Simulation summary

CCSD(T)//ωB97X-D3(BJ) gives the gas-phase dissociative ionization e⁻ + AsCl2(OiPr) → AsCl2⁺ + OiPr + 2 e⁻ (remark: not checked against measurements) a thermodynamic threshold energy at 0 K of 12.00 eV. PBE0-D3(BJ)//ωB97X-D3(BJ) predicts that dissociative ionization of gaseous Co(OAc)3 to Co(OAc)2⁺ + OAc + 2e⁻ by electron impact (remark: not checked against measurements) has a thermodynamic threshold energy at 0 K of 10.44 eV. PBE0-D3(BJ)//ωB97X-D3(BJ) predicts that the gas-phase dissociative electron attachment e⁻ + ScCl2(OtBu) → ScCl2⁻ + OtBu (remark: not checked against measurements) has a thermodynamic threshold energy at 0 K of 3.63 eV. r2SCAN-D4//ωB97X-D3(BJ) gives the gas-phase ion-pair formation e⁻ + Y(OH)(OiPr)2 → Y(OH)(OiPr)⁺ + OiPr⁻ + e⁻ (remark: not checked against measurements) a thermodynamic threshold energy at 0 K of 8.35 eV. CCSD(T)//ωB97X-D3(BJ) predicts that the gas-phase ion-pair formation e⁻ + InMe3(OMe2) → InMe2(OMe2)⁺ + CH3⁻ + e⁻ (remark: not checked against measurements) has a thermodynamic threshold energy at 0 K of 7.81 eV. r2SCAN-D4//ωB97X-D3(BJ) predicts that the gas-phase ion-pair formation e⁻ + WCl5(thf) → WCl5⁻ + THF⁺ + e⁻ (thf: tetrahydrofuran) (remark: not checked against measurements) has a thermodynamic threshold energy at 0 K of 6.85 eV. r2SCAN-D4//ωB97X-D3(BJ) gives the gas-phase dissociative ionization e⁻ + YCp2H → YCpH⁺ + Cp + 2 e⁻ (remark: not checked against measurements) a thermodynamic threshold energy at 0 K of 9.84 eV. PBE0-D3(BJ)//ωB97X-D3(BJ) predicts that the gas-phase DEA channel YCl3(thf) + e⁻ → YCl2(thf)⁻ (weakly bound fragment complex) + Cl (thf: tetrahydrofuran) (remark: not checked against measurements) has a thermodynamic threshold energy at 0 K of 5.16 eV. ωB97M-V//ωB97X-D3(BJ) predicts that the gas-phase dissociative electron attachment e⁻ + VCl3(OtBu) → VCl3 + OtBu⁻ (remark: not checked against measurements) has a thermodynamic threshold energy at 0 K of 1.49 eV. ωB97M-V//ωB97X-D3(BJ) predicts that the gas-phase dissociative electron attachment e⁻ + VCl3(OSiMe3) → VCl2(OSiMe3)⁻ + Cl (remark: not checked against measurements; far from the other functionals) has a thermodynamic threshold energy at 0 K of 0.69 eV. CCSD(T)//ωB97X-D3(BJ) predicts that the gas-phase dissociative ionization e⁻ + SbCl2(OtBu) → SbCl(OtBu)⁺ + Cl + 2 e⁻ (remark: not checked against measurements) has a thermodynamic threshold energy at 0 K of 10.83 eV. r2SCAN-D4//ωB97X-D3(BJ) predicts that the gas-phase dissociative ionization e⁻ + MgCl(NEtMe) → Mg(NEtMe) + Cl⁺ + 2 e⁻ (remark: not checked against measurements) has a thermodynamic threshold energy at 0 K of 17.84 eV. PBE0-D3(BJ)//ωB97X-D3(BJ) gives the gas-phase dissociative ionization e⁻ + Pt(NH2)(acac) → Pt(acac)⁺ + NH2 + 2 e⁻ (acac: acetylacetonato) (remark: not checked against measurements) a thermodynamic threshold energy at 0 K of 10.54 eV. CCSD(T)//ωB97X-D3(BJ) gives the gas-phase dissociative ionization e⁻ + AlMe3(py) → AlMe2(py) + CH3⁺ + 2 e⁻ (py: pyridine) (remark: not checked against measurements) a thermodynamic threshold energy at 0 K of 12.96 eV. B2GP-PLYP-D3(BJ)//ωB97X-D3(BJ) gives the gas-phase ion-pair formation e⁻ + SbH2(SMe) → SbH2⁻ + SMe⁺ (rearranged) + e⁻ (remark: not checked against measurements) a thermodynamic threshold energy at 0 K of 9.00 eV. CCSD(T)//ωB97X-D3(BJ) predicts that the gas-phase ion-pair formation e⁻ + Fe(allyl)2 → Fe(allyl)⁺ + allyl⁻ + e⁻ (remark: not checked against measurements; some of this molecule's thresholds have a large triples correction; a ground state's spin is unsure) has a thermodynamic threshold energy at 0 K of 9.61 eV. PBE0-D3(BJ)//ωB97X-D3(BJ) gives the gas-phase dissociative electron attachment e⁻ + HfH(NMe2)2 → Hf(NMe2)2⁻ + H (remark: not checked against measurements) a thermodynamic threshold energy at 0 K of 2.96 eV. r2SCAN-D4//ωB97X-D3(BJ) gives the gas-phase dissociative ionization e⁻ + CoCp(py) → Co(py) + Cp⁺ + 2 e⁻ (py: pyridine) (remark: not checked against measurements) a thermodynamic threshold energy at 0 K of 11.98 eV. r2SCAN-D4//ωB97X-D3(BJ) gives the gas-phase dissociative ionization e⁻ + Ga(NH2)(NHtBu)2 → Ga(NHtBu)2⁺ + NH2 + 2 e⁻ (remark: not checked against measurements) a thermodynamic threshold energy at 0 K of 9.38 eV. ωB97M-V//ωB97X-D3(BJ) predicts that the gas-phase ion-pair formation e⁻ + Sb(SMe)3 → Sb(SMe)2⁺ + SMe⁻ + e⁻ (remark: not checked against measurements) has a thermodynamic threshold energy at 0 K of 7.47 eV. r2SCAN-D4//ωB97X-D3(BJ) predicts that the gas-phase dissociative electron attachment e⁻ + Ti(OMe)4(SMe2) → Ti(OMe)3(SMe2) + OCH3⁻ (remark: not checked against measurements) has a thermodynamic threshold energy at 0 K of 2.68 eV. PBE0-D3(BJ)//ωB97X-D3(BJ) gives the gas-phase dissociative electron attachment e⁻ + LaH(iPr)2 → LaH(iPr)⁻ (rearranged) + iPr (remark: not checked against measurements) a thermodynamic threshold energy at 0 K of 1.83 eV. B2GP-PLYP-D3(BJ)//ωB97X-D3(BJ) predicts that the gas-phase dissociative electron attachment e⁻ + Y(NH2)(OEt)2 → Y(OEt)2⁻ + NH2 (remark: not checked against measurements) has a thermodynamic threshold energy at 0 K of 3.21 eV. PBE0-D3(BJ)//ωB97X-D3(BJ) gives the gas-phase dissociative ionization e⁻ + P(NH2)(NHtBu)2 → P(NHtBu)2 + NH2⁺ + 2 e⁻ (remark: not checked against measurements) a thermodynamic threshold energy at 0 K of 14.39 eV. B2GP-PLYP-D3(BJ)//ωB97X-D3(BJ) predicts that the gas-phase dissociative ionization e⁻ + CoF(iPr-amd) → CoF⁺ + iPr-amd + 2 e⁻ (iPr-amd: N,N'-diisopropylacetamidinato) (remark: not checked against measurements) has a thermodynamic threshold energy at 0 K of 12.88 eV. ωB97M-V//ωB97X-D3(BJ) predicts that the gas-phase dissociative ionization e⁻ + SbMe2(NEt2) → SbMe2⁺ + NEt2 + 2 e⁻ (remark: not checked against measurements) has a thermodynamic threshold energy at 0 K of 9.65 eV. CCSD(T)//ωB97X-D3(BJ) predicts that the gas-phase dissociative electron attachment e⁻ + ScCl2(NHtBu) → ScCl(NHtBu)⁻ (rearranged) + Cl (remark: not checked against measurements; spin-contaminated) has a thermodynamic threshold energy at 0 K of 4.25 eV. ωB97M-V//ωB97X-D3(BJ) predicts that the gas-phase dissociative electron attachment e⁻ + Co(CO)2(NO)(SMe2) → Co(CO)2(SMe2)⁻ + NO (remark: not checked against measurements; the double hybrid and the other functionals disagree; spin-contaminated) has a thermodynamic threshold energy at 0 K of 1.12 eV. ωB97M-V//ωB97X-D3(BJ) gives the gas-phase dissociative ionization e⁻ + SnCl3(hfac) → SnCl2(hfac) + Cl⁺ + 2 e⁻ (hfac: hexafluoroacetylacetonato) (remark: not checked against measurements) a thermodynamic threshold energy at 0 K of 16.41 eV. PBE0-D3(BJ)//ωB97X-D3(BJ) gives the gas-phase dissociative electron attachment e⁻ + TePh2 → TePh⁻ + Ph (remark: not checked against measurements) a thermodynamic threshold energy at 0 K of 0.60 eV. r2SCAN-D4//ωB97X-D3(BJ) gives the gas-phase dissociative electron attachment e⁻ + Nb(tBu)F4 → Nb(tBu)F3⁻ + F (remark: not checked against measurements; a ground state's spin is unsure) a thermodynamic threshold energy at 0 K of 4.76 eV. CCSD(T)//ωB97X-D3(BJ) gives the gas-phase ion-pair formation e⁻ + Ru(NMe2) → Ru⁻ + NMe2⁺ (rearranged) + e⁻ (remark: not checked against measurements; an atom's spin-orbit lowering may be too small) a thermodynamic threshold energy at 0 K of 7.00 eV.